Simulation summary

1. ordered YIn$_{0.5}$Al$_{0.5}$S$_{3}$ (space group R3): optB88-vdW electron effective mass m* 0.61 m_e
2. ordered Mg$_{0.25}$Hg$_{0.25}$Zn$_{0.5}$Te (space group P3m1): TASK electron effective mass m* 0.14 m_e
3. Ca1 I1 Sb1 Sr1 (space group R3m): HSE06 hybrid DFT electron effective mass m* 0.39 m_e
4. Cl2 Pt1 S2 (space group C2/m): vdW-DF3-opt2 electron effective mass m* 1.04 m_e